Simulation summary

[EAM (force field)] Ta₁₀NiPt (C2/m) (remark: doubtful: the cell and its end members may not have kept one structure): ΔE_mix vs. Cmmm Ta₅Pt and Cmmm Ta₅Ni = 1.268 meV atom⁻¹